First-principles data

DFT-r2SCAN gives a neutral In-on-La antisite in La3Rh2CuIn3 (P31m) (27-atom cell) an electronic DOS in a window of about ±0.4 eV centered on the Fermi energy of 0.589 states/eV per atom.

DFT-HSE06 predicts that Zn3Pt5 (Cmmm) has a B0 of 206 GPa.

r2SCAN+D3(BJ)-ATM gives Hg4CdSeS3Te (C222) (remark: doubtful: it includes the strain energy of another functional's geometry) a CdHg4Se4Te–CdHg4S4Te mixing energy (I-4m2 endmembers as reference) of 6.797 meV/atom.

DFT-PBEsol predicts that a (11-20)-oriented film of AcNaTe2 (around 9 Å thick, {110} surface in the parent cubic setting, substitutional La on the outermost Ac sites) has a theoretical lowest direct bandgap of 1.633 eV.

r2SCAN+rVV10 predicts that SrSnS3 (R-3) has a theoretical lowest direct bandgap of 2.187 eV.

DFT-PBEsol gives AlAu2Y3Mg3 (P-62m) an electronic DOS in a window of about ±0.4 eV centered on the Fermi energy of 0.646 states/eV per atom.

DFT-r2SCAN predicts that TaHfC2 (P4/nmm) has a V/N of 12 Å^3/atom.

MACE-MPA-0 (machine-learned potential) predicts that GaRuSr (P4/nmm) has a softest optical mode frequency at q = 0 (negative if unstable) of 86.23 cm⁻¹.

DFT-PBEsol gives C_{N} in antiperovskite InLa3N (with 25% carbon) an electronic DOS in a window of about ±0.4 eV centered on the Fermi energy of 0.602 states/eV per atom.

r2SCAN+rVV10 gives Cu4AgNiCo6 (Cm) a theoretical band gap of 0.0 eV.

optPBE-vdW gives Co2TiSc (110) (Fm-3m) (6.4 Å thick) a net spin moment of 0.0 μB/atom.

optB88-vdW gives Pt_{Ti} (6-fold site) in ε-TiO (substituted fraction x = 1/18) (remark: doubtful: it includes the strain energy of another functional's geometry) a substitutional energy of 6.4 eV.

r2SCAN+SOC predicts that InPt2Sc (110) (P4/mmm) (21.9 Å thick) has an electronic DOS in a window of about ±0.2 eV centered on the Fermi energy of 0.377 states/eV per atom.

DFT-PBEsol predicts that Ru2LaGeP (100) (I4mm) (8.3 Å thick) has a surface energy σ of 1.9 J m-2.

HISS gives a (100)-oriented film of Zn2LaMg2 (approximately 9 Å thick, indexed in the ordered unit cell, with Y on the outermost La sites) a workfunction of 3.5 eV.

DFT-HSE06 predicts that Fe (111) (Fm-3m) (7.9 Å thick) (remark: doubtful) has a largest on-site spin moment of 3.069 Bohr magnetons.

DD-PBE0+SOC predicts that Ga_{In} (site 1 of 2) in HfIn2MgO6 (R3) (substituted fraction x = 1/8) has a theoretical largest energy gap near the Fermi level of 4.975 eV and a theoretical gap between the highest occupied and lowest unoccupied levels of 4.975 eV.

PET-MAD-S 1.6 (machine-learned potential) gives the (110) surface of Ga2GeTe (I-42d) (4.2 Å film) a surface energy σ of 0.5 J m-2.

DFT (LDA) predicts that an isolated sheet of AlPSe3 (R3) (2L) has an average electron effective mass of 0.20 m0.

BEEF-vdW gives AlGa4Ag3Ca2 (P-4m2) an electronic DOS in a window of about ±0.4 eV centered on the Fermi energy of 0.429 states/eV per atom.

DFT-r2SCAN predicts that Ni3BaP2 (100) (C2/m) (6.6 Å thick) has a theoretical band gap of 0.0 eV.

DFT-r2SCAN predicts that Fe substituting for Cu in Au3Cu (Pm-3m) (1 in 8) has a substitutional energy of 0.7 eV.

DFT (LDA) gives Vac_{Zr}⁰ (17-fold site) in Zr5CSb3 (P63/mcm) (36-atom supercell) an electronic DOS in a window of about ±0.4 eV centered on the Fermi energy of 0.499 states/eV per atom.

HISS gives AlIn4PSb4 (100) (Imm2) (4.4 Å thick) a theoretical band gap of 2.0 eV.

r2SCAN+D3(BJ) gives Sc5Y3C2N2S4 (Cm) an E_form of -1.9 eV/atom.

rMS-RPBEl gives Mg_{Zn}⁰ (site 1 of 3) in Zn3MgS2Te2 (Pm) (32-atom supercell, referenced to the pure elements) (remark: doubtful: it includes the strain energy of another functional's geometry) a defect formation energy of -0.9 eV.

AM05 predicts that OsSr2H6 (110) (Fm-3m) (10.7 Å thick) (remark: doubtful: it includes the strain energy of another functional's geometry) has a surface energy σ of 0.8 J m-2.

DFT-PBEsol gives AgScSe2 (P-3m1) a B0 of 76 GPa.

HSEsol predicts that the (110) surface of PtPd4Cu4 (I4/mmm) (11.4 Å film) has an electronic DOS in a window of about ±0.2 eV centered on the Fermi energy of 0.346 states/eV per atom.

DFT-PBEsol gives CsRbCd2P2 (P-3m1) a V/N of 30 Å^3/atom.

LDA (VWN) gives a sheet of AcFBrI (R3m) (1 layer) a theoretical lowest direct bandgap of 3.481 eV.

HSE03 predicts that the (100) surface of Ba2ThAg2Se5 (C2/m) (6.3 Å film) has an E_vac − E_VBM of 4.1 eV.